DFT results

We ran r2SCAN on Mo segregated at the Σ5 (310)[001] symmetric tilt grain boundary in fcc Rh (A = 0.91 nm² per solute) (remark: this method missed its lab check) and found that its solute segregation energy to the lowest-energy site from a substitutional site in bulk Rh (negative if bound) is -0.21 eV.